Computed values

Crystal, Symmetry, System, Theory, Remark, Result
Hf2CuAs4, P-4m2, "Zn substituting for Cu, 1 in 4", r²SCAN, -, lattice constant a 3.743 Å; lattice constant c 9.230 Å; mean distance from the doped site to its 4 nearest neighbours 2.443 Å; change in volume per atom 1.330 %
YCa4Se5, No. 139, "(110) face, 11.6 Å thick film", HISS, -, calculated band gap 0.00 eV
Zn4Cu2La, No. 139, "(101) face, 8.0 Å thick film", r2SCAN+D3(BJ)+SOC, -, density of states within about 0.2 eV of the Fermi level 0.529 states/eV per atom
K4Cs2IBr5, No. 65, -, AM05, doubtful: it includes the strain energy of another functional's geometry, energy of mixing from CsK2Br3 and CsK2I3 in the I4/mmm structure 15.31 meV/atom
Sn2ZnPdSr, No. 129, "(100) face, 4.5 Å thick film", r2SCAN+D3(BJ), -, work function 3.90 eV
IrScY, No. 62, "(001) face, 4.3 Å thick film", r²SCAN, -, mean distance to the nearest neighbour 2.641 Å; distance between the film's outermost nuclei 2.638 Å; shortest distance between two atoms 2.583 Å
Si, No. 11, "(010) face, d_slab = 3.8 Å, hydrogen termination", HSE06, -, ionization potential 6.05 eV
LaIrO4, P21/c, "(001) surface, 11.1 Å film", BEEF-vdW, doubtful: it includes the strain energy of another functional's geometry, surface energy 0.85 J/m2
V8Mo, I4/mmm, "(100) surface, 13.4 Å film", HSE06, doubtful: it includes the strain energy of another functional's geometry, surface energy 2.64 J/m2
YLa2Mg, No. 119, "(100) face, 7.4 Å thick film", r2SCAN+rVV10, -, calculated band gap 0.00 eV
Cu2ScSi, No. 63, -, BEEF-vdW, doubtful: it includes the strain energy of another functional's geometry, formation energy -0.41 eV/atom
CdSiSb2, No. 122, -, HSE06, -, lattice constant a 6.341 Å; lattice constant c 12.04 Å; density 5.271 g/cm³; mean distance to the nearest neighbour 2.648 Å; shortest distance between two atoms 2.591 Å
GaBAsSb, Pmm2, "neutral Sb-on-Ga antisite, 32-atom cell, from the pure elements", HSE06, doubtful: it includes the strain energy of another functional's geometry, formation energy 2.92 eV
Rh2MoTi3, No. 164, "(10-10) face, 3.8 Å thick film", PBEsol, -, density of states within about 0.2 eV of the Fermi level 1.006 states/eV per atom
PdHfSi, No. 157, -, HISS, -, density of states within about 0.4 eV of the Fermi level 0.274 states/eV per atom
Y2MnAuC, P4/mmm, -, WC, -, density of states within about 0.4 eV of the Fermi level 0.644 states/eV per atom; largest spin moment on one atom 3.001 μB